Computed values

r²SCAN+rVV10 predicts that a single bismuth adatom on a bare InP(110) surface has a nearest-neighbor P distance at the lowest-energy site of 2.71 Å, an elevation above the unadsorbed surface's outermost atom at the energetically lowest site of 1.11 Å, a net Bader charge at the lowest-energy adsorption site of 0.12 e and an adatom local spin magnetic moment, magnitude, by Hirshfeld analysis at the energetically most favorable site of 0.61 μB.